Crystal & Space group & Case & Functional & Remark & Magnetic moment [μB/atom] \\
\hline
DyNiSb₂ & P4/nmm & - & DFT-r2SCAN & - & 1.16 \\
Fe₆Co & I4/mmm & - & DFT-PBEsol & - & 2.21 \\
HfMnIrRh (110) & F-43m & thickness t = 4.4 Å & DFT-PBEsol & - & 1.04 \\
CoNi₃ (100) & Imm2 & thickness t = 7.3 Å & DFT-HSE06 & doubtful: the run may have ended in a false, metastable or unconverged electronic or spin state & 1.20 \\